DFT results

Ag2V2TiS6 [C2/m], (010) surface, 9.9 Å film; DFT (PBEsol); E<sub>surf</sub> 0.47 J/m2
Zr3Zn2O [P4132], (001) surface, 3.6 Å film; DFT (PBEsol); E<sub>surf</sub> 2.02 J/m2
Ru(11-20) slab [R-3m, no. 166], 6.7 Å film; AM05 (remark: doubtful: it includes the strain energy of another functional's geometry); E<sub>surf</sub> 3.70 J/m2
MnCo<sub>4</sub>Ni<sub>4</sub>(100) slab [I4/mmm, no. 139], 14.8 Å film; hybrid DFT (HSE06) (remark: doubtful: it includes the strain energy of another functional's geometry); E<sub>surf</sub> 2.03 J/m2
RuCu<sub>2</sub>Al<sub>6</sub>(10-11) slab [P-3m1, no. 164], 9.9 Å film; vdW-DF3-opt2 (remark: doubtful: it includes the strain energy of another functional's geometry); E<sub>surf</sub> 1.68 J/m2
Ba2AuCu [R3m], (11-20) surface, 11.4 Å film; DFT (LDA) (remark: doubtful: it includes the strain energy of another functional's geometry); E<sub>surf</sub> 0.61 J/m2
ScMnGe(001) slab [P4/nmm, no. 129], 13.4 Å film; hybrid DFT (HSE06) (remark: doubtful: it includes the strain energy of another functional's geometry); E<sub>surf</sub> 1.12 J/m2
VNiGa<sub>2</sub>(110) slab [P4/mmm, no. 123], 7.7 Å film; DFT (PBEsol); E<sub>surf</sub> 1.65 J/m2
TiV<sub>2</sub>Cr(110) slab [P4/mmm, no. 123], 8.3 Å film; hybrid DFT (HSE06) (remark: doubtful: it includes the strain energy of another functional's geometry); E<sub>surf</sub> 2.30 J/m2
VO<sub>2</sub>(100) slab [I4/m, no. 87], 5.0 Å film; DFT (LDA) (remark: doubtful: it includes the strain energy of another functional's geometry); E<sub>surf</sub> 0.75 J/m2
CdBiSb(11-20) slab [P3m1, no. 156], 12.8 Å film; hybrid DFT (HSE06) (remark: doubtful: it includes the strain energy of another functional's geometry); E<sub>surf</sub> 0.32 J/m2
Ca<sub>2</sub>AuGa(110) slab [P4/mmm, no. 123], 10.1 Å film; HISS+SOC (remark: doubtful: it includes the strain energy of another functional's geometry); E<sub>surf</sub> 0.61 J/m2
Fe<sub>3</sub>Al<sub>2</sub>B<sub>2</sub>(100) slab [Cmmm, no. 65], 5.8 Å film; SevenNet-0 (machine-learned potential); E<sub>surf</sub> 2.54 J/m2
Nb2Te3 [C2/m], (100) surface, 12.4 Å film; HSE12 (remark: doubtful: it includes the strain energy of another functional's geometry); E<sub>surf</sub> 0.01 J/m2
FeTi<sub>2</sub>Si<sub>2</sub>(100) slab [P4/mbm, no. 127], 12.0 Å film; DFT (PBEsol); E<sub>surf</sub> 2.60 J/m2
ReFeP(010) slab [Pnma, no. 62], 3.7 Å film; DFT (r2SCAN) (remark: doubtful: it includes the strain energy of another functional's geometry); E<sub>surf</sub> 1.97 J/m2
AgSn4Sb5 [I4/mmm], (110) surface, 12.0 Å film; DFT (PBEsol); E<sub>surf</sub> 0.31 J/m2
CaRh<sub>2</sub>Ge<sub>2</sub>(100) slab [P4/nmm, no. 129], 6.3 Å film; hybrid DFT (HSE06) (remark: doubtful: it includes the strain energy of another functional's geometry); E<sub>surf</sub> 1.22 J/m2
Sc<sub>2</sub>NiIn(110) slab [P4/mmm, no. 123], 6.7 Å film; DFT (r2SCAN); E<sub>surf</sub> 1.25 J/m2
Ga<sub>6</sub>PAs<sub>5</sub>(100) slab [C2, no. 5], 17.9 Å film; DFT (r2SCAN); E<sub>surf</sub> 0.72 J/m2
CaMgGa<sub>2</sub>(110) slab [Fm-3m, no. 225], 12.2 Å film; DFT (PBEsol); E<sub>surf</sub> 0.74 J/m2
CoPt2Ni [P4/mmm], (110) surface, 5.7 Å film; EAM (force field); E<sub>surf</sub> 2.51 J/m2
NbIrCuAl(110) slab [F-43m, no. 216], 4.3 Å film; DFT (LDA) (remark: doubtful: it includes the strain energy of another functional's geometry); E<sub>surf</sub> 2.44 J/m2
BaCaAs<sub>2</sub>(11-20) slab [P-6m2, no. 187], 14.2 Å film; PET-OMat-S+D3(BJ) (machine-learned potential); E<sub>surf</sub> 0.85 J/m2